DFT results

crystal, symmetry, case, functional, remark, result
tetragonal Sc₅SiSe₄, "I4/m, #87", "(1 0 0) face, terminated by Se over Sc", r2SCAN, -, E_vac − E_F 2.92 eV
Cu2CdSiSeS3, Cm, "(001) surface, ending in half a plane of Cu over 2 S and, on the other side, ending in half a plane of Cu over SeS", r2SCAN, -, mean specific surface energy 0.36 J/m2; mean direction-averaged surface stress (tensile positive) 0.0 N/m
rhombohedral AlGa₄Sb₅, "R3m, #160", "Al-site Mg (Mg_Al), Δμ at the growth limit of lowest defect ΔH_f", r2SCAN+rVV10 with HSE06 band edges, -, formation energy with the Fermi level at midgap 0.30 eV
monoclinic TaSr₂N₃, "C2/c, #15", "N-site O (O_N), 8f site at (0.17, 0.34, 0.37), most favorable growth conditions for the defect", r2SCAN with HSE06 band edges, -, defect formation energy at the valence band maximum (q = +1) -1.93 eV; defect formation energy at the valence band maximum (q = -1) 4.00 eV
rhombohedral CoBa₂B₆O₁₂, "R-3, #148", "(01-15) face, terminated by O over O and O", r2SCAN+U, -, outward relaxation of surface O atoms relative to the slab center -0.28 Å
triclinic GaCuBa, "P-1, #2", -, r2SCAN+rVV10, -, nearest-neighbour Cu–Ga distance 2.43 Å; nearest-neighbour Ba–Cu distance 3.20 Å
Mg(TaₓBi₁₋ₓ)₂O₆ (x = 0.643), "P4₂/mnm, #136", random solid solution, HSE06, -, calculated electronic band gap E_g with SOC included 2.68 eV
half-Heusler PtTiGe, "F-43m, #216", Ge monovacancy (V_Ge), r2SCAN with HSE06 band edges, further charges may be stable, (+1/0) level relative to the valence band maximum 0.55 eV; donor ionization energy (+1/0) 1.07 eV; acceptor ionization energy (0/-1) 0.60 eV; (0/-1) level's depth below the conduction band minimum 1.03 eV; (-1/-2) level relative to the valence band maximum 0.93 eV; (-1/-2) level's depth below the conduction band minimum 0.69 eV
tetragonal CdCu₂GeTe₄, "I-42m, #121", "(1 0 1) face, terminated by half a layer of Cd over Te, from the bulk band edges", r2SCAN+rVV10, -, IP 4.75 eV
rhombohedral Mo₂W₃Nb₂, "R-3m, #166", "(10-11) face, terminated by Nb over Mo", r2SCAN, -, E_vac − E_F 3.74 eV
cubic ZnRh₂Ge, "Fm-3m, #225", "(1 1 1) face, terminated by half a layer of Zn over Rh", r2SCAN, -, E_surf 1.49 J/m2
monoclinic Al₂Cu₂Se₃S, "C2, #5", "(1 1 0) face, terminated by Cu over Se, from the bulk band edges", HSE06, -, IP 5.84 eV
monoclinic LaSO₄Cl, "P2₁/c, #14", "(1 1 -2) face, terminated by O over O, from the bulk band edges", HSE06, -, electron affinity χ 2.29 eV
rhombohedral magnesium hafnate, "R3c, #161", "V_O migration, ion charge: -2, path: the easiest", HSE06 on a learned potential's paths, -, migration barrier 0.90 eV
cubic GeSi₇, "P-43m, #215", -, r2SCAN with HSE06 band edges, -, p-type limit of E_F − E_V -1.45 eV; n-type pinning energy below the conduction band minimum -1.45 eV
triclinic DyPSe₃S, "P-1, #2", "Dy-site Pm (Pm_Dy), Δμ at the growth limit of lowest defect ΔH_f", r2SCAN+rVV10 with HSE06 band edges, -, formation energy with the Fermi level at midgap -0.04 eV
CaSc2O4, Fd-3m, "F on O's site, in the growth that favours it most", r2SCAN with HSE06 band edges, further charges may be stable, defect formation energy at the valence band maximum (q = +1) -4.05 eV
tetragonal SmSF, "P4/nmm, #129", "(1 0 0) face, terminated by half a layer of SmSF over SmSF, from the bulk band edges", HSE06, 4f levels left out, IP 6.04 eV
chalcopyrite-ordered GaInAs₂, -, "In monovacancy (V_In), Δμ at the growth limit of lowest defect ΔH_f", r2SCAN+rVV10 with HSE06 band edges, -, defect formation energy at the valence band maximum (q = +1) 2.33 eV; defect formation energy at the valence band maximum (q = -1) 3.50 eV; defect formation energy at the valence band maximum (q = -3) 4.42 eV
LaTiAsO2, Cmcm, "(112) surface, ending in O over La", r2SCAN, -, E_surf 0.92 J/m2
gallium(III) antimonide, -, Ru at an interstitial site (Ruᵢ), r2SCAN+rVV10 with HSE06 band edges, -, number of unpaired electrons (q = +1) 1; number of unpaired electrons (q = -1) 1; number of unpaired electrons (q = -2) 0.00
orthorhombic germanium(II) fluoride, "P2₁2₁2₁, #19", "(0 0 1) face, terminated by F over Ge, from the bulk band edges", r2SCAN+rVV10, -, IP 7.24 eV
hexagonal W₃Se₄S₂, "P-6m2, #187", "Se-on-W antisite defect (Se_W), Wyck. 2h, x/a = 1/3, y/b = 2/3, z/c = 0.32", r2SCAN+rVV10 with HSE06 band edges, "further charges may be stable; The perfect crystal gains by a distortion that a defect or a carrier set off in another calculation, so it is probably unstable at 0 K, and these numbers are for the undistorted form", number of unpaired electrons (q = 0) 0.00; number of unpaired electrons (q = -1) 1
monoclinic Sn₄Ni₃, "C2/m, #12", "paired Ni-on-Sn and Sn-on-Ni antisites, charge: 0", r2SCAN, -, total energy change on exchanging the positions of two nearby atoms 2.02 eV